Computed values

Calculations on the reaction In* + 3 F* + 2 HNMe2(g) → In vacancy + InF(NMe2)2(g) + 2 HF(g) at a top In atom (originally bonded to 6 F) on (01-12)-oriented InF₃ surface (lateral cell area of 1.17 nm²) with RPBE//r2SCAN+rVV10 (remark: r2SCAN+rVV10 missed its lab check on which materials etch) yield an overall reaction energy per atom removed of 4.47 eV.